Calculated properties

Q: What does DFT (PBEsol) give for orthorhombic ordered In0.25Al0.75As (space group Pmm2)?
A: The bulk modulus is 68 GPa.

Task: estimate the PET-OMat-S (machine-learned potential) result for Sr5Sn2 (space group C2/c).
Answer: bulk modulus 20 GPa